Calculated properties

formula & symmetry & case & functional & result \\
\hline
Sc₂TiIr₅B₂ & P4/mbm, #127 & - & r²SCAN & volumetric mass density 13.67 g/cc; energy relative to competing phases -30 meV atom⁻¹; cohesive energy per atom 7.05 eV/atom; total density of states (TDOS) at E_F 0.24 per eV per atom \\
SmErPt & Pnma & - & r²SCAN & volumetric mass density 11.35 g/cc; energy relative to competing phases -12 meV atom⁻¹; total density of states (TDOS) at E_F 0.87 per eV per atom \\
PtZn₂Al & P6₃/mmc, #194 & - & r²SCAN & volumetric mass density 9.48 g/cc; energy relative to competing phases 37 meV atom⁻¹; cohesive energy per atom 3.63 eV/atom; total density of states (TDOS) at E_F 0.21 per eV per atom \\
Co₄Si & P-1, #2 & - & r²SCAN & volumetric mass density 8.23 g/cc; energy relative to competing phases 73 meV atom⁻¹; cohesive energy per atom 4.83 eV/atom; total density of states (TDOS) at E_F 0.73 per eV per atom \\
Ba2MgAl7 & C222 & - & r2SCAN+rVV10 & volumetric mass density 3.36 g/cc; energy relative to competing phases -2 meV atom⁻¹; cohesive energy per atom 3.51 eV/atom; total density of states (TDOS) at E_F 0.19 per eV per atom \\
Ca3Ag8 & Im-3m & - & r²SCAN & volumetric mass density 6.69 g/cc; energy relative to competing phases 38 meV atom⁻¹; cohesive energy per atom 2.86 eV/atom; total density of states (TDOS) at E_F 0.41 per eV per atom \\
Cs₂Mg₂Te₃ & C2/m, #12 & - & r2SCAN+rVV10 & volumetric mass density 4.13 g/cc; energy relative to competing phases 38 meV atom⁻¹; cohesive energy per atom 3.02 eV/atom \\
Sc3AsS2 & Immm & - & r²SCAN & volumetric mass density 4.07 g/cc; energy relative to competing phases 7 meV atom⁻¹; cohesive energy per atom 5.43 eV/atom; total density of states (TDOS) at E_F 0.46 per eV per atom \\
A15 V₃Ge & Pm-3n, #223 & - & r²SCAN & volumetric mass density 7.05 g/cc; energy relative to competing phases -71 meV atom⁻¹; cohesive energy per atom 4.86 eV/atom; total density of states (TDOS) at E_F 1.31 per eV per atom \\
Pt3SnC32S16F48 & P-1 & no spin & r2SCAN+D4 & volumetric mass density 2.87 g/cc \\
Ba₆Mg₇F₂₆ & Immm, #71 & - & r²SCAN & volumetric mass density 4.64 g/cc; energy relative to competing phases 1 meV atom⁻¹; cohesive energy per atom 5.21 eV/atom \\
Mg6CdIn & P-6m2 & - & r²SCAN & volumetric mass density 3.55 g/cc; energy relative to competing phases 0 meV atom⁻¹; cohesive energy per atom 1.81 eV/atom; total density of states (TDOS) at E_F 0.34 per eV per atom \\
Pb2La4I3 & P-3m1 & - & optB86b-vdW & volumetric mass density 6.59 g/cc; energy relative to competing phases 19 meV atom⁻¹; total density of states (TDOS) at E_F 0.32 per eV per atom \\
Ni₃Ge₄ & C2/m, #12 & - & r²SCAN & volumetric mass density 7.88 g/cc; energy relative to competing phases 37 meV atom⁻¹; cohesive energy per atom 4.40 eV/atom; total density of states (TDOS) at E_F 0.41 per eV per atom \\
UNi₂Si₂ & I4/mmm, #139 & - & r²SCAN & volumetric mass density 9.15 g/cc; energy relative to competing phases -87 meV atom⁻¹; cohesive energy per atom 5.52 eV/atom; total density of states (TDOS) at E_F 0.56 per eV per atom \\
Er₃Cu₃Sb₄ & I-43d, #220 & - & r²SCAN & volumetric mass density 9.15 g/cc; energy relative to competing phases 3 meV atom⁻¹ \\